DFT results

pair of neutral Ga and Ba atoms in vacuum, lowest state found, E(AB) − E(A) − E(B) / scalar-relativistic Hartree-Fock (remark: not checked against measurements) / pair potential V(r) at r = 0.7 Å: 819.5 eV / pair potential V(r) at r = 0.8 Å: 496.4 eV / pair potential V(r) at r = 0.9 Å: 305.7 eV / pair potential V(r) at r = 1 Å: 195.6 eV / pair potential V(r) at r = 1.1 Å: 130.3 eV / pair potential V(r) at r = 1.2 Å: 89.36 eV
GaAs (space group F-43m), (110) surface, 18.0 Å slab, relaxed in the 1×1 cell, cut between atomic planes 2.00 Å apart, with Ga and As outermost on both sides, for the Ga atom 2.15 Å below the outermost atom / r²SCAN / atomic displacement along the outward surface normal from the bulk-truncated position: 0.08 Å / lateral atomic relaxation from the bulk-truncated position: 0.03 Å / Bader charge: 0.72 e / shortest Ga-As interatomic distance: 2.463 Å
the aqueous cleavage of the Zr-O bond of ZrF3-OZr(OH)3 (a cluster model of ZrO2) by OH⁻, 3 further explicit waters, etchant at 1 mol/L, hydrolysis / ωB97M-V/SMD//B3LYP-D4 (remark: this method missed its lab check; the metal has fewer neighbors than in many solids, so may react far more easily than its film; the metal may hold too few waters; ωB97M-V's barriers on metals are below measured ones; forms with a further bridge, which can be much lower, were left out) / Gibbs energy of activation at 25 °C taken as the largest increase from the reactants or any preceding minimum: 62.4 kJ mol⁻¹ / log10 of the reaction rate per bond in 1/s from the Eyring equation at 25 °C with 1 M etchant: 1.9
layered hexagonal AlN doped with 4.17 cat% B, held flat, epitaxial constraint: wurtzite-phase (0001), biaxial strain -1%, single quasirandom configuration, Al46B2N48 / GGA-PBEsol (remark: not checked against measurements) / a: 3.060 Å / c-axis lattice constant: 4.552 Å
reactant complex of the gas-phase protolysis Ir(acac)(cod) + HCl → Ir(cod)Cl + Hacac, singlet; Hacac: acetylacetone (enol), acac: acetylacetonate, cod: 1,5-cyclooctadiene / ωB97X-D3(BJ) / ΔS(298 K, 1 bar) relative to separated reactants: -130.4 J/(mol K) / internuclear distance R(Ir–H) of the additional bond between the two reactant fragments: 2.13 Å / Ir-H Mayer bond order (extra bond between the reactants): 0.16 / q_Hirshfeld (first reactant fragment): 0.10 e
gas-phase dissociation CuCl(NCMe) → Cu(NCMe) + Cl, NCMe: acetonitrile / ωB97M-V//ωB97X-D3(BJ) (remark: not checked against measurements) / BDE at 0 K: 5.12 eV
polar orthorhombic (Pca21) HfO2 with Sc on 12.5% of the cation sites and compensating vacancies on 3.12% of the O sites, Hf28Sc4O62 SQS (one configuration), (001) film, in-plane strain +2% biaxial, single domain, long axis labelled 1, polarization axis labelled 3 with its sense taken from the fluorite parent / r2SCAN+rVV10 (remark: not checked against measurements) / elastic constant C44: 79 GPa / elastic constant C55: 62 GPa / elastic constant C66: 96 GPa
W (space group Im-3m), interstitial oxygen atom at the 71° 1/2⟨111⟩ dislocation (mixed character), b = 1/2⟨111⟩, line direction ⟨111⟩, slip plane (110), defect spacing of 8.2 Å along the line / GGA-PBEsol / O nearest-neighbour distance at the dislocation core: 2.05 Å / net charge of O at the dislocation core from Löwdin population analysis: -0.57 e / separation between the most favourable binding site and the centre of the dislocation core: 2.0 Å / ΔV/V (Voronoi) of its most favorable site in the clean core: 9.0 %
RhO(OH)2(g) dissociating to RhO(OH)(g) and OH(g) / r2SCAN-D4//ωB97X-D3(BJ) (remark: not checked against measurements) / BDE at 0 K: 3.34 eV
amorphous TiO2 with 4.1 OH per nm², reaction O-[C6H11]* + Hf(NMe2)4 → O-Hf(NMe2)3* + [C6H11]NMe2 (Hf(NMe2)4 = tetrakis(dimethylamido)hafnium) at a full inhibitor layer of 3-hexyne (bound by hexyne + H* → C6H11*; 2.7 per nm²), 1.46 nm² cell, gas at 10 Pa / transition-state theory on r2SCAN+rVV10 (remark: not checked against measurements; one patch of a glass that a learned potential made; with estimated vibrations) / log₁₀ of the Arrhenius prefactor for the surface reaction starting from the adsorbed state, in s⁻¹, at 250 °C: 8.8 / log10 of the first-order rate constant for reaction of the adsorbed species, in s⁻¹, at 250 °C: 1.1
Nb(CH3)3Cl2···HCl precursor complex on the gas-phase protolysis pathway to Nb(CH3)2Cl3 + CH4, calculated as a singlet / PW6B95-D3(BJ)//ωB97X-D3(BJ) (remark: not checked against measurements) / H_rel (298 K, separated reactants as zero): -12.5 kJ mol⁻¹
SiH4(ads) → SiH3(ads) + H(ads) on Mo(110) at a Cl precoverage of 5.3 nm⁻², A = 1.12 nm² / harmonic transition-state theory on RPBE//rev-vdW-DF2 (remark: the layer rearranges into a higher form than its reference, and a lower one may exist) / log10 of the reverse rate coefficient in s⁻¹ per surface site at 300 °C, for unit coverages of the reacting species: 7.7 / decadic logarithm of the reactive sticking coefficient at 300 °C in the absence of blocking by the layer: 0.0